GW (G₀W₀@PBE) predicts that InGa3TeSe3 [P3m1] (+1.5% biaxial strain in the (0001) plane) has a calculated direct band gap of 0.536 eV.
r2SCAN+D3(BJ) predicts that rhombohedral Cd5S2SeTe2 [R3m] (under uniaxial strain of -0.75% in the [0001] direction) has a calculated direct band gap of 0.467 eV.